According to r2SCAN+U fit to orders, rubidium cobalt fluoride (RbCoF$_4$) [Cmcm, No. 63] (transition: Néel) has a Curie-Weiss temperature by the fit to orders of -494 K, a magnon bandwidth by the fit to orders of 62 meV and a magnon speed by the fit to orders of 26.4 km/s.

When BaB2O4 (β, R3c) is measured, the density is 3.85 g/cm³ (298 K). At the r2SCAN level, alpha-BBO (BaB$_2$O$_4$) shows a density of 3.72 g/cm³ and a cohesive energy of 6.58 eV/atom.

According to r2SCAN0, K3BF6 [I4/m] has a volume of 14 Å³/atom.

According to r2SCAN, Ru2ZnB2 [No. 141] has a shear modulus of 97 GPa and a Young's modulus of 253 GPa.